We ran DFT-r2SCAN on ZnAuMg [P6$_{3}$/mmc, #194] and found that its mean Bader charge on magnesium atoms is 1.61 e, its mean Bader charge on gold atoms is -1.66 e and its mean Bader charge on zinc atoms is 0.06 e. We ran r2SCAN+SOC on AlAg$_{2}$LiF$_{6}$ [Fm$\bar{3}$m, #225] and found that its spin-orbit-induced spin splitting in the valence band is 0.00 meV, its valence-band spin-splitting coefficient α is 0.00 eV Å, its conduction-band spin splitting is 0.00 meV and its SOC-induced spin-splitting parameter α (conduction band) is 0.00 eV Å. When Zn$_{8}$NiSc$_{3}$ [R3m, #160] is calculated with DFT-r2SCAN, the L* (CIELAB colour) is 80, the a* coordinate in CIELAB color space is 5, the CIELAB b* (+ yellow, − blue) is 2 and the colour coordinate C* (CIELAB) is 6. We ran DFT-r2SCAN on Pt$_{2}$Rh$_{5}$Co$_{2}$ [C2/m, #12] and found that its mean Bader charge on cobalt atoms is 0.56 e, its mean Bader charge on rhodium atoms is -0.04 e and its mean Bader charge on platinum atoms is -0.47 e.